Rh_Zr defect 1.1 Å beneath the Si-terminated (021) surface of ZrSi₂, cell axes ordered c < a < b
functional: BEEF-vdW on rescaled rev-vdW-DF2 geometries
remark: the same calculation in rev-vdW-DF2 missed its lab check on pure metals
substitutional formation energy E_form (Rh supplied by solid rhodium, Zr removed to solid zirconium): 0.95 eV
energy change on moving the impurity to this site from an equivalent site 4.6 Å below the surface: -1.41 eV

zinc-blende aluminium arsenide, C incorporated on the As sublattice next to H in an interstitial position (C_As–Hᵢ), charge -2, C2v symmetry, local vibrational mode: the 9th highest of 14, mostly of atoms other than the defect's H and C, in a phonon gap
functional: DFT-r2SCAN
proportion of the vibrational mode's kinetic energy carried by an Al neighbour 1.98 Å away from the C of the defect (greater share of 2 such neighbours): 0.23
KE(Al)/KE(mode) for Al at 1.98 Å from defect C (lower ratio of 2 such atoms): 0.22
proportion of the vibrational mode's kinetic energy carried by an Al neighbour 1.79 Å away from the H of the defect (greater share of 2 such neighbours): 0.06
mode kinetic energy fraction on the larger contributor of 2 nearby Al atoms: 0.06
KE(Al)/KE(mode) for Al at 1.79 Å from defect H (lower ratio of 2 such atoms): 0.05
mode kinetic energy fraction on the smaller contributor of 2 nearby Al atoms: 0.04

cobalt monosilicide (space group P2₁3), V_Si–H complex
functional: DFT-r2SCAN
remark: not checked against measurements
log10 of the vacancy-to-host-atom ratio at which half of the hydrogen is trapped at 100 °C: -19.4
log10 of the vacancy-to-host-atom ratio at which half of the hydrogen is trapped at 400 °C: -10.9
log10 of the vacancy-to-host-atom ratio at which half of the hydrogen is trapped at 800 °C: -7.0

H interstitial in an amorphous Ta₂O₅ stack sandwiched between TiN(001) electrodes, with 5.2 more O atoms per nm², depth in electrode 3.3 Å (from interface 1), sheet density 8.6×10¹³ cm⁻²
functional: LAK
remark: one site in one model
Q_Bader(H): -0.42 e

monoclinic hafnium dioxide, Sr incorporated on the Hf sublattice next to W incorporated on the Hf sublattice (SrHf–WHf), charge -2, spin 1, about C1 symmetry, nucleus: W with 7 O at 1.95 to 2.24 Å, part of the defect and with the most spin
functional: PBEsol on HSE06 geometries
Voronoi spin population of the atom: 1.333 electrons

3-atom iridium cluster supported on fluorinated α-Al₂O₃(0001) at a bridging fluorine coverage of 15.3 nm⁻², most stable structure located, not reacted with the substrate
functional: r²SCAN+rVV10
remark: this method missed its lab check
energy gain per atom on clustering of isolated adatoms (positive if clustering is favourable): 2.64 eV
reaction energy for cluster(N) → cluster(N−1) + isolated adatom, all adsorbed: 3.86 eV
formation energy per atom relative to the bulk metal: 4.68 eV
E_b/n relative to isolated gas-phase atoms (positive = bound): 2.90 eV

gaseous Ru(C2Me2)(CO)3, name: (2-butyne)tricarbonylruthenium
functional: binary-encounter-Bethe (BEB) theory on G0W0 levels//ωB97X-D3(BJ)
remark: not checked against measurements
total ionisation cross section σ_ion for 70 eV electrons: 25.4 Å²
total ionisation cross section σ_ion for 100 eV electrons: 25.1 Å²
total ionisation cross section σ_ion for 200 eV electrons: 20.6 Å²
total ionisation cross section σ_ion for 500 eV electrons: 12.4 Å²
total ionisation cross section σ_ion for 1000 eV electrons: 7.61 Å²

one Sn adatom at the triangular-microfaceted B step of the Ag(111) surface
functional: transition-state theory on PBEsol with r²SCAN+rVV10's prefactor
remark: the same calculation in r2SCAN+rVV10 missed its lab check on barriers; the adatom is metastable, as it's lower once it enters or rearranges the surface; only a scale, as the barrier is under 3 kT
terrace hopping rate per path at 25 °C: 2.2e+11 s⁻¹
terrace hopping rate per path at 100 °C: 3.2e+11 s⁻¹
terrace hopping rate per path at 250 °C: 4.7e+11 s⁻¹
terrace hopping rate per path at 400 °C: 5.9e+11 s⁻¹